Simulation summary

Formula & Space group & System & Method & Result \\
\hline
K6Si2O7 & P21/c & neutral K vacancy (site 1 of 3), 30-atom cell & PBE & maximum atom-resolved spin moment 0.098 μB \\
BiSbSeTe2 & - & neutral Te vacancy (next to 2 Bi and 1 Sb) in a sheet, 20-atom cell & PBEsol & z_max − z_min of the atomic positions 7.082 Å; avg. 1NN radial relaxation around the defect (+ outward, − inward) -0.113 Å; max. displacement of host atoms 0.292 Å \\